DFT results

substrate-free film of 6 cation layers cut parallel to (0001) from a wurtzite-type GaN crystal (P63mc), 2×2 slab, positive and negative faces covered with NH2⁻ and H⁺, respectively, at 4 per 35 Å² each / r2SCAN+rVV10 (remark: not checked against measurements) / average bond length of NH coordinated to 3 cations on the negatively polarized surface 1.95 Å / average Bader charge q_B of NH bridging 3 cations on the negatively polarised face -1.16 e
hydroxylated monoclinic ZrO2(001), with 7.5 bridging OH per nm², Hf atom (in C4H13HfN2O; bonded to 2 N and O, and to 3 O of the surface) of the adsorbed product of the step O-Hf(NMe2)3* + H2O → O-Hf(NMe2)2(OH)* + HNMe2 (earlier: Hf(NMe2)4 binds at O-H and loses NMe2 as HNMe2), coverage 0.93 per nm² / PBEsol ΔSCF on r2SCAN+rVV10 geometries (remark: its lab check passed, but had no case like this; its calibration, in a metal, may not carry over; the product may have lower forms; less sure for a transition metal in a compound) / BE(Hf 4f7/2) relative to E_vac of the surface prior to adsorption (single-line experimental calibration) 20.30 eV
CH2CHCHCH2/Ir(100) / rev-vdW-DF2 (remark: this method missed its lab check on binding energies) / ΔG_ads (harmonic approximation, 200 °C, 10 Pa) -1.65 eV / ΔG_ads (harmonic approximation, 300 °C, 10 Pa) -1.36 eV / ΔG_ads (harmonic approximation, 400 °C, 10 Pa) -1.08 eV
Ru(acac)2(CO)2 adsorbed on Ru(0001) precovered with 5.0 O per nm², 1.59 nm² cell, acac: acetylacetonate / rev-vdW-DF2 (remark: this method missed its lab check on clean surfaces) / ΔE_ads (negative for stable adsorption) -2.56 eV / coverage-induced change in adsorption energy from the clean surface (positive if weaker) 0.32 eV